| Crystal | Space group | Method | ΔH<sub>f</sub> [eV per atom] | observed |
|---|---|---|---|---|
| U<sub>2</sub>SbTe | P4/mmm | DFT-PBE | -0.33 | - |
| YMg<sub>3</sub>NiSi<sub>2</sub> | P4/nmm | DFT-PBE | -0.42 | - |
| CsCrBrCl<sub>2</sub> | I4/mcm | r2SCAN+U+rVV10 | -1.67 | - |
| Cs2InSbI6 | Fm-3m | DFT-r2SCAN | -1.01 | - |
| Li<sub>6</sub>BeSi<sub>2</sub> | R-3m | DFT-PBE | -0.18 | - |
| aluminum orthophosphate (AlPO<sub>4</sub>) | Cc | r2SCAN0 | -2.93 | AlPO4 (hexagonal, P3121): formation enthalpy = -1733 kJ/mol (298 K) |
| Mn<sub>3</sub>Pb<sub>2</sub> | Ibam | DFT-r2SCAN | 0.23 | - |
| Ca<sub>5</sub>IrZn<sub>4</sub> | P-1 | DFT-r2SCAN | -0.32 | - |
| Rb<sub>3</sub>AgO<sub>2</sub> | C2/c | DFT-r2SCAN | -0.99 | - |
| PbTaSe<sub>2</sub> | P-6m2 | DFT-r2SCAN | -0.77 | - |
| Ta<sub>2</sub>WOs<sub>3</sub>Si<sub>3</sub> | Ima2 | DFT-PBE | -0.37 | - |
| CaCoSi | P4/nmm | DFT-PBEsol | -0.58 | - |